{"compound": "Co(0001) (clean surface)", "system": "surface Co atom (bonded to 9 Co, and to Ru of the adsorbate; level with the adsorbate-free surface's top heavy atom; one of 3 alike) beside intact adsorbed RuCp2, coverage 1.19 per nm²", "method": "r2SCAN+rVV10", "remark": "partly dissociated, with a bond stretched by over 18%; at best metastable, as a reacted form is lower", "shortest bond length Co-Co [Å]": 2.41, "longest bond length Co-Co [Å]": 2.61, "bond length Co-Ru (to the adsorbate) [Å]": 2.44}
{"compound": "zinc-blende GaAs", "space_group": "F-43m", "system": "As on Ga's site next to Ga on As's site, charge +1, spin 1/2, about Cs symmetry, nucleus: As with 4 Ga at 2.45 to 2.46 Å, 3.97 Å from the atom with the most spin, mean of 2 alike", "method": "PBEsol on HSE06 geometries", "remark": "probably depends on the cell's size; sensitive to the k-mesh", "net spin on the atom (in its Voronoi cell) [electrons]": 0.020}